Calculations on Ni6Zn5As2 in R-3m with DFT (r2SCAN) yield a volume of 13 Å³/atom.

Calculations on LiCaYMoO6 in Pc with DFT (r2SCAN) yield a shear modulus of 59 GPa and a Young's modulus of 150 GPa.

With r²SCAN+rVV10, we obtain for Ca3Zr2Bi3 in P63/mcm a density of 6.95 g/cm³, an energy above competing phases of 156 meV/atom, a cohesive energy of 3.95 eV/atom and a states at Fermi level of 0.58 per eV per atom.

Calculations on HgZn₁₁Ga₄S₁₆Cl₄ in P4̄, No. 81 with hybrid DFT (HSE06) yield a calculated least direct gap of 2.74 eV and a calculated band gap with spin-orbit coupling of 2.73 eV.

With DFT (r2SCAN), we obtain for PtCuZn2 in I4/mmm a bulk modulus of 165 GPa.

With hybrid DFT (HSE06), we obtain for Mg₄In₄SiTe₁₂ in I4̄, No. 82 a calculated least direct gap of 1.62 eV.

Calculations on Zn₄Be₂As₃N₉ in P2₁, No. 4 with hybrid DFT (HSE06) yield a calculated band gap of 3.9 eV.

Calculations on Ac₄Ti₃O₁₂ in R3̄, No. 148 with hybrid DFT (HSE06) yield a calculated least direct gap of 4.59 eV and a calculated band gap with spin-orbit coupling of 4.47 eV.

With hybrid DFT (HSE06), we obtain for a neutral vacancy on the oxygen sublattice (V_O) in La₂MgZrO₆ in P2₁/c, No. 14 (O-rich chemical potentials) a defect formation energy of 6.6 eV.

With r²SCAN+U, we obtain for Cu₅Al₅GeO₁₂ in Pm, No. 6 a shear modulus of 56 GPa and a Young's modulus of 141 GPa.

Calculations on Lu₁₅AgBi₁₆O₄₈ in P1, No. 1 with r²SCANh yield a calculated band gap with spin-orbit coupling of 2.61 eV, a density of 9.31 g/cm³ and an energy above competing phases of 49 meV/atom.

Calculations on Ta₃Se in P4/ncc, No. 130 with r²SCAN+rVV10 yield a barrier to sliding of 0.56 meV/Å² and a barrier to sliding, at the harder gap if there are two of 0.56 meV/Å².

With r²SCAN+rVV10, we obtain for orthorhombic CuGeO3 in Pmma a bulk modulus of 64 GPa. In the lab, it shows a bulk modulus of 40 GPa.

Calculations on Ac₂SnO in P3₁21, No. 152 with hybrid DFT (HSE06) yield a calculated least direct gap of 0.41 eV.

With r²SCAN+rVV10, we obtain for Cu3AsTe4 in I-42m a density of 6.18 g/cm³, an energy above competing phases of 13 meV/atom, a cohesive energy of 3.22 eV/atom and a states at Fermi level of 0.28 per eV per atom.

Calculations on TiNbAl₂ in I4/mmm, No. 139 with DFT (PBEsol) yield a bulk modulus of 139 GPa.